DFT results

## Si<sub>3</sub>Ge<sub>5</sub> (P-43m)
DFT-PBEsol results
mean electron effective mass: 0.10 m_e

## Co6Zn5Al2 (P63/mmc)
DFT-PBE results
net magnetic moment: 0.0 μB/atom